- the gas-phase dissociation SiMe3(NEt2)⁺ → SiMe3⁺ + NEt2: ωB97M-V//ωB97X-D3(BJ) (remark: not checked against measurements) dissociation energy at 0 K 2.77 eV
- amorphous InGaZnO<sub>4</sub>, 14 O atoms (those within 4 Å of the defect) at an O vacancy holding one H (charge +1; as H on metal; the missing O was bonded to 1 Ga and 3 Zn; nearest metals Zn at 1.8 Å, Zn at 1.9 Å, Zn at 2.6 Å, Ga at 3.0 Å and In at 3.4 Å): r²SCAN (remark: not checked against measurements; a learned potential made the glass; without the cell's charged background, about 0.2 eV higher per unit of positive charge) mean initial-state O 1s binding-energy shift (relative to the same atoms without the defect) -0.01 eV
- clean (100) surface of TiN, reaction Hf(NMe2)4 → C8H23HfN4* + H* (by C-H scission, on the surface's metal atoms; Hf(NMe2)4 = tetrakis(dimethylamido)hafnium) at a full inhibitor layer of butanethiol (bound by BuSH → C4H9S* + ½ H2; 5.6 per nm²), less one molecule per cell,, 1.78 nm² of surface per supercell: optB88-vdW//r²SCAN+rVV10 (remark: not checked against measurements; from a constrained structure, not a true saddle; its electronic state is in doubt; the reference layer relaxed to a lower form) activation barrier (from the adsorbed state) 3.46 eV
- alpha-quartz SiO2 (space group P3221), interstitial Cu, charge +1, atom: Si with 4 O at 1.59 to 1.67 Å, 2.8 Å from the defect: r²SCAN ΔSCF (remark: such values missed their lab check; the frozen core may make Si's shifts 10 to 20% too large) core-level Si 2p binding-energy shift (relative to the perfect crystal) 1.24 eV, initial-state part of the Si 2p shift (relative to the perfect crystal) 1.32 eV, final-state (screening) part of the Si 2p shift (relative to the perfect crystal) -0.08 eV
- substitutional tantalum impurity on a host site 0.7 Å below the stepped (321) face of molybdenum: RPBE on rescaled rev-vdW-DF2 geometries (remark: the same calculation in rev-vdW-DF2 missed its lab check on pure metals) substitution energy (Ta taken from solid Ta, Mo returned to solid Mo) -0.44 eV, segregation energy (from the like site 4.0 Å deep, negative if this site is favored) 0.05 eV
- the aqueous equilibrium [RuO2(OH)(H2O)2]⁺ ⇌ [RuO(OH)4] + H⁺: ωB97M-V/C-PCM//B3LYP-D4 with no outer waters and a literature proton hydration energy (remark: the same calculation in ωB97M-V/SMD missed its lab check; a closed shell was kept, though an open one is lower) pKa at 25 °C -17.3
- reaction Al(acac)(CH3)2* → Al(CH3)2* + acac* on Al-terminated RuAl(100), acac: acetylacetonate: harmonic transition-state theory on optB88-vdW//rev-vdW-DF2 (remark: the same calculation in rev-vdW-DF2 missed its lab check on barriers; DFT didn't follow the whole path) log10 of the forward rate constant in s⁻¹ (200 °C) -7.9, log10 of the forward rate constant in s⁻¹ (300 °C) -3.9, log10 of the forward rate constant in s⁻¹ (400 °C) -1.1, log10 of the backward rate constant in s⁻¹ (300 °C, per site at unit coverages) 10.0, log10 of the reaction probability per collision from the gas (300 °C) -0.2
- Si dangling bond (backed by two O and one Si) with added F near the interface of SiO2 on Si(111), 1.4 angstroms inside the SiO<sub>2</sub> (amorphous) from interface 1: HSE06 (remark: one site in one model) net spin moment (charge state 0) 0.00 μB, length of the F atom's shortest bond, to Si (charge state 0) 1.61 Å, intrinsic atomic orbital (IAO) charge of the F atom (charge state 0) -0.54 e
- (010)-oriented β-Ga<sub>2</sub>O<sub>3</sub> with a hydroxylated surface (terminal OH: 5.8 × 10¹⁴ cm⁻², bridging OH: 5.8 × 10¹⁴ cm⁻²), surface Ga atom (bonded to 6 O; 3.2 Å below the surface's top heavy atom; one of 4 alike): r²SCAN+rVV10 shortest bond length Ga-O 1.93 Å, longest bond length Ga-O 2.09 Å
- aqueous oxidation of the Si-Si bond of SiH2-Si on an edge of a ten-atom cage cut from silicon and capped with H, as on a (100) face (a cluster model of silicon) by peracetic acid, 3 additional explicit water molecules, 1 M etchant, single-step oxidation: ωB97M-V/C-PCM//B3LYP-D4 (remark: this method missed its lab check) Gibbs energy of the reactant complex relative to the separated reactants (25 °C) 34.4 kJ/mol, Gibbs energy of the transition state relative to the separated reactants (2 Si-O bonds form, Si-Si breaks, O-O breaks and H transfer, 25 °C) 138.9 kJ/mol, Gibbs energy of the product complex relative to the separated reactants (25 °C) -438.4 kJ/mol
- amorphous Al2O3 with 7.2 OH per nm², reaction O-H* + MoOCl4 → O-MoOCl3* + HCl at a full inhibitor layer of butylphosphonic acid (bound by BuPO3H2 + OH* → PC4H10O3* + H2O; 5.4 per nm²), less one molecule per cell,, 1.11 nm² cell: r²SCAN+rVV10 (remark: not checked against measurements; one patch of a glass that a learned potential made; the reference layer relaxed to a lower form; the slab has a lower form) reaction energy (from the separated reactants to the separated products) 0.13 eV
- gaseous Fe(C4H6)(CO), name: (butadiene)(carbonyl)iron: r²SCAN-D4//ωB97X-D3(BJ) (remark: not checked against measurements; the double hybrid and the other functionals disagree) adiabatic electron affinity 0.97 eV